Simulation summary

HSE06//r²SCAN+rVV10 predicts that the removal of one surface atom as HfCl4(g) on amine-functionalized monoclinic HfO2(001) with 3.8 NH2/nm² and 3.8 OH/nm², both in bridging sites, after HCl adsorption at 7.6 molecules/nm² (lateral cell area of 1.05 nm²) (remark: not checked against measurements; a rebuilt layer, which a real surface needn't reach; an upper bound; the starting surface has a lower form) has an E_removal (easiest site found, any ligands from the surface) of 2.32 eV.

RPBE//r²SCAN+rVV10 gives the removal of one surface atom as SiBr2(g) on Si(100)-p(2×2) + 3.4 Br/nm², adsorbed on the bare buckled-dimer surface (lateral cell area of 1.18 nm²) (remark: not checked against measurements; an upper bound) an E_removal (easiest site found, any ligands from the surface) of 4.13 eV.

HSE06//r²SCAN+rVV10 gives the removal of one surface atom as SiCl(g) on Si0.5Ge0.5(100)-(2×1), with one H on each dimer atom, after replacing 6.5 H per nm² by Cl (lateral cell area of 1.23 nm²) (remark: not checked against measurements; an upper bound; one random arrangement of the alloy) an E_removal (easiest site found, any ligands from the surface) of 5.25 eV.

r²SCAN+rVV10 gives the removal of one surface atom as H2O(g) on HF/fluorinated In2O3(111) (bixbyite, 3.4 HF per nm² adsorbed on a surface with 3.4 bridging F per nm²) (lateral cell area of 1.78 nm²) (remark: not checked against measurements; a rebuilt layer, which a real surface needn't reach; an upper bound) an E_removal (easiest site found, any ligands from the surface) of 1.45 eV.

rev-vdW-DF2//r²SCAN+rVV10 gives the removal of one surface atom as GeH2(g) on Ge(100)-p(2×2) + 1.6 H/nm², adsorbed on the bare buckled-dimer surface (lateral cell area of 1.28 nm²) (remark: not checked against measurements; an upper bound) an E_removal (easiest site found, any ligands from the surface) of 4.02 eV.

RPBE//r²SCAN+rVV10 gives the removal of one surface atom as NH3(g) on initially bare GaN(10-10) surface at HF coverage of 3.0 nm⁻² (lateral cell area of 0.99 nm²) (remark: not checked against measurements; an upper bound) an E_removal (easiest site found, any ligands from the surface) of 4.75 eV.

HSE06//r²SCAN+rVV10 predicts that the removal of one surface atom as AlF3(g) on HF-dosed fluorinated α-Al2O3(0001), 15.3 bridging F/nm² before dosing and 4.4 HF/nm² adsorbed (lateral cell area of 1.37 nm²) (remark: not checked against measurements; a rebuilt layer, which a real surface needn't reach; an upper bound) has an E_removal (easiest site found, any ligands from the surface) of 2.72 eV.

r²SCAN+rVV10 predicts that the removal of one surface atom as CuBr(g) on Br adsorbed on clean Cu(110), coverage 5.6 nm⁻² (lateral cell area of 0.72 nm²) (remark: not checked against measurements; an upper bound) has an E_removal (easiest site found, any ligands from the surface) of 4.45 eV.

rev-vdW-DF2//r²SCAN+rVV10 predicts that the removal of one surface atom as WO2(g) on initially bare W(110), after adsorbing 21.2 O per nm² (0.85 nm² cell) (remark: not checked against measurements; a rebuilt layer, which a real surface needn't reach; an upper bound; this coverage is unstable against its neighbours, or a lower structure was missed) has an E_removal (easiest site found, any ligands from the surface) of 5.48 eV.

rev-vdW-DF2//r²SCAN+rVV10 gives the removal of one surface atom as SnCl4(g) on initially bare rutile SnO2(110), after adsorbing 7.0 HCl per nm² (1.29 nm² cell) (remark: not checked against measurements; a rebuilt layer, which a real surface needn't reach; an upper bound; sensitive to the slab's thickness) an E_removal (easiest site found, any ligands from the surface) of 3.12 eV.

rev-vdW-DF2//r²SCAN+rVV10 gives the removal of one surface atom as InH3(g) on H-covered InP(110) at a coverage of 2.7 H atoms/nm², starting from the clean surface (lateral cell area of 1.47 nm²) (remark: not checked against measurements; an upper bound) an E_removal (easiest site found, any ligands from the surface) of 3.23 eV.

r²SCAN+rVV10 predicts that the removal of one surface atom as MgBr2(g) on originally bare MgO(100) in which 2.8 O per nm² were replaced by 2 Br apiece (lateral cell area of 1.41 nm²) (remark: not checked against measurements; a rebuilt layer, which a real surface needn't reach; an upper bound) has an E_removal (easiest site found, any ligands from the surface) of 2.67 eV.